parallel bilayer of boron phosphide in Ab Ab stacking, sites lettered from the bottom, anions in capitals | r2SCAN+rVV10 (remark: not checked against measurements) | energy relative to Ab Bc stacking: 45.16 meV per unit cell | vertical separation between the closest atomic planes of neighboring layers: 4.164 Å